Calculated properties

| formula | method | segregation energy from the bulk [eV] | shift of the electron barrier [eV] |
|---|---|---|---|
| substitutional P on Si site 3 (4 Ti and 2 Si neighbors) in layer 1 of the a-Ti0.50(Si,Ge)0.50/Si0.5Ge0.5 interface (sample 6) | HSE06 with spin–orbit coupling | -1.66 | 0.003 |